DFT results

At the DFT-r2SCAN level, Y2Ni4CuSb3 in P-4m2 shows an ε″ (interband, 0.5 eV) of 74, an ε″ (interband, 0.75 eV) of 41, an ε″ (interband, 1 eV) of 26, an ε″ (interband, 1.25 eV) of 22, an ε″ (interband, 1.5 eV) of 17 and an ε″ (interband, 2 eV) of 11.
At the r2SCAN+rVV10 level, cubic Ca3LaAs3 in #198 shows an average QTAIM charge of Ca of 1.40 e, an average QTAIM charge of La of 1.57 e and an average QTAIM charge of As of -1.92 e.
At the DFT-r2SCAN level, tetragonal UFe2P2 in #139 shows a volume-normalised absorption cross-section of a small spherical particle in water over 400–700 nm of 16 μm²/μm³ and a volume-normalised absorption cross-section of a small spherical particle in water over 700–1350 nm of 4.7 μm²/μm³.
According to r2SCAN+rVV10, La5Sn2NTe in P4/mmm has a compression modulus of 62 GPa.
At the DFT-r2SCAN level, tetragonal Y2Rh3PdGa4 in #115 shows a real part of the relative permittivity at 633 nm of -4.3 and an Im(ε) at 633 nm of 13.
According to r2SCAN+U, trigonal Ba3CeNp2O9 in #164 has a calculated bandgap energy of 1.20 eV.
At the DFT-r2SCAN level, Nb4VW3 in Pmmm shows a density of electronic states at εF of 0.83 per eV per atom.
According to DFT-r2SCAN, Ag4InBi in F-43m (remark: metallic, and in good metals electrons carry most of the heat) has a bulk/shear modulus ratio of 3.87, a longitudinal sound velocity vL of 3.21 km s⁻¹, a vt of 1.41 km s⁻¹, an average speed of sound of 1.59 km s⁻¹, a θ_Debye of 172 K and an amorphous limit of the lattice thermal conductivity of 0.44 W/(m K).
At the DFT-r2SCAN level, monoclinic IrPt3Ge4 in #6 (remark: metallic, and in good metals electrons carry most of the heat) shows a bulk/shear modulus ratio of 2.45, a longitudinal sound velocity vL of 4.40 km s⁻¹, a vt of 2.26 km s⁻¹, an average speed of sound of 2.53 km s⁻¹, a θ_Debye of 298 K and an amorphous limit of the lattice thermal conductivity of 0.78 W/(m K).
According to r2SCAN+rVV10, monoclinic Rb6AuI3Cl2 in #12 has a mean atoms-in-molecules (AIM) basin volume for Rb of 29.9 Å3, a mean atoms-in-molecules (AIM) basin volume for Au of 52.1 Å3, a mean atoms-in-molecules (AIM) basin volume for I of 61.8 Å3 and a mean atoms-in-molecules (AIM) basin volume for Cl of 42.2 Å3.
At the DFT-r2SCAN level, orthorhombic Sb3O7F in #65 shows a F 2p orbital occupancy per atom of 5.6 and a VBM-referenced center of mass of the occupied F 2p partial DOS of -4.18 eV.
At the r2SCAN+rVV10 level, orthorhombic BaZnS2 in #62 shows an E above hull of 64 meV per atom, an atomisation energy per atom of 4.18 eV/atom and a volumetric mass density of 4.31 g cm⁻³.